Simulation summary

At the r²SCAN level, the recoil ejection of Zr from the surface of hydroxylated m-ZrO2 (-111) with bridging OH at 4.5 per nm² (kick along the outward normal to the Zr atom, which has 6 Zr-O bonds to the surface and lies 2.05 Å below the highest atom, 1.33 nm² cell at 0 K) shows a mean d_Zr-O to the surface prior to the kick of 2.13 Å, a net atomic charge from Bader analysis of the Zr atom about to be kicked of 2.61 e and a pre-recoil average Bader net charge of the oxygen atoms bonded to it of -1.32 e.